First-principles data

c-ZnS:I (F-43m) with I_S on 6.25% of S sites, 1.6×10²¹ cm⁻³, periodically doped with neutral impurities, r2SCAN cell parameters from before doping, excluding SOC; TASK on r²SCAN geometries (remark: not checked against measurements); ε_F − ε_c for rigid undoped-host bands at matched electron concentration 0.969 eV; g(E_F) of the undoped host in the rigid-band model at equal electron concentration 9.6e+21 per eV per cm³
P-4m2 Si3Ge containing P_Si substitutional defects at 3.8×10²⁰ cm⁻³ (1.04% of all Si sites), ordered alloy, periodic neutral dopants, site beside 4 Si, r2SCAN lattice of the undoped material, site symmetry -42m, SOC not included; TASK on r²SCAN geometries (remark: not checked against measurements; another form is close in energy, and other methods may prefer it; the sampled k-points may miss some valleys); E_F relative to the CB edge 0.349 eV
substitutionally Mo-doped Zn2SnO4 (P4122) (6.25% of Zn sites, 1.5×10²¹ cm⁻³), periodic supercell, dopant charge state q = 0, site next to 6 O, undoped r2SCAN cell parameters, SOC not included; HSE06 on r²SCAN geometries (remark: not checked against measurements); Fermi level position above the CBM (pristine host, same electron density, compensating jellium) 1.439 eV
cubic ZnS (F-43m) with Al on 6.25% of the Zn sites (1.6×10²¹ cm⁻³), periodic array of neutral dopants, at the undoped r2SCAN lattice, no spin-orbit coupling; r2SCAN (remark: not checked against measurements; the sampled k-points may miss some valleys); Fermi level position above the CBM (pristine host, same electron density, compensating jellium) 1.183 eV
SnO2 (P42/mnm) with I on 1.04% of the O sites (5.7×10²⁰ cm⁻³), periodic array of neutral dopants, at the undoped r2SCAN lattice, site symmetry m, no spin-orbit coupling; r2SCAN (remark: not checked against measurements; another form is close in energy, and other methods may prefer it); E_F relative to the CB edge 0.885 eV
GaSb (F-43m) with a substitutional tin concentration of 1.1×10²¹ cm⁻³ (6.25% of the gallium sublattice), ordered neutral dopants, r2SCAN+rVV10 lattice parameters of the pristine host, spin-orbit coupling neglected; LAK on r²SCAN geometries (remark: not checked against measurements); ε_F − ε_c for rigid undoped-host bands at matched electron concentration 0.571 eV; g(E_F) of the undoped host in the rigid-band model at equal electron concentration 6.7e+21 per eV per cm³
Zr-doped α-Ga2O3 (R-3c) with 6.25% of the Ga sites substituted (2.6×10²¹ cm⁻³), periodically doped with neutral impurities, r2SCAN cell parameters from before doping, excluding SOC; HSE06 on r²SCAN geometries (remark: not checked against measurements); Fermi level position above the CBM (pristine host, same electron density, compensating jellium) 1.926 eV
GaAlAs2 (space group P-4m2) in which S replaces 1.56% of the As atoms (3.4×10²⁰ cm⁻³), ordered alloy, neutral dopants in a periodic supercell, undoped r2SCAN lattice parameters, without SOC; r2SCAN (remark: not checked against measurements; the sampled k-points may miss some valleys); Fermi level position above the CBM (pristine host, same electron density, compensating jellium) 0.355 eV